Simulation summary

1. C15H18FeLiN [#2]: r2SCAN+rVV10 mean Bader basin volume (Li) 3.3 Å³, mean Bader basin volume (Fe) 10.2 Å³, mean Bader basin volume (C) 9.9 Å³, mean Bader basin volume (N) 10.6 Å³, mean Bader basin volume (H) 6.8 Å³
2. As1 Sb1 Sr2 Zn1 [#36]: HSE computed least direct gap 1.37 eV, computed band gap with spin-orbit coupling 0.64 eV, computed least direct gap with spin-orbit coupling 1.31 eV
3. Ge1 O4 Ti1 [#65]: r²SCAN mean Bader charge (Ti) 2.38 e, mean Bader charge (Ge) 2.57 e, mean Bader charge (O) -1.24 e
4. C54 TiSi2 [#70]: r²SCAN mean Bader charge (Ti) 1.25 e, mean Bader charge (Si) -0.63 e
5. Sc3 Zn2 [#123]: r²SCAN mean interband ε2 from 800 to 2500 nm 21
6. Ca1 Ga2 Sb2 [#194]: r2SCAN+rVV10 mean Bader basin volume (Ca) 15.3 Å³, mean Bader basin volume (Ga) 21.4 Å³, mean Bader basin volume (Sb) 39.7 Å³
7. CsRb2MnO4 [I-42m]: r2SCAN+U mean electron effective mass 14.00 electron masses
8. Cu5AgAu4 [P4/mmm]: r²SCAN states at the Fermi level per eV per atom of its element (Cu 3d) 0.091, states at the Fermi level per eV per atom of its element (Ag 4d) 0.046, states at the Fermi level per eV per atom of its element (Au 5d) 0.096
9. C14H8N4S2 [P21/c]: HSE computed band gap 2.3 eV
10. Ag2ZnO4 [I41/a]: r²SCAN electrons per atom (filled shells, Ag 4d) 9.1, band centre from the valence band top (filled shells, Ag 4d) -4.54 eV, electrons per atom (filled shells, Zn 3d) 9.9, band centre from the valence band top (filled shells, Zn 3d) -4.55 eV, electrons per atom (filled shells, O 2p) 5.0, band centre from the valence band top (filled shells, O 2p) -2.77 eV
11. Cu1 O2 Pt1 [#53]: HSE sizes of the largest moments within atomic spheres (Cu) 0.72 μB
12. Cu1 Mn1 Rb1 S3 [#11]: r²SCAN nearest neighbours (Cu–S) 2.27 Å, nearest neighbours (Mn–S) 2.38 Å, nearest neighbours (Rb–S) 3.33 Å